First-principles data

When an O atom (bonded to Mo, and to 3 Mo of the surface) of intact adsorbed MoOCl4 on Mo(110)-(2×1) with 0.5 ML of O in threefold hollow sites (0.89 nm⁻² coverage) is calculated with PBEsol ΔSCF on r2SCAN+rVV10 geometries (remark: not checked against measurements; partly dissociated, with a bond stretched by over 18%; at best metastable, as a reacted form is lower), the O 1s binding energy shift relative to O bonded to Mo in gas-phase MoOCl₄ (work function of the adsorbate-free surface added) is -2.96 eV.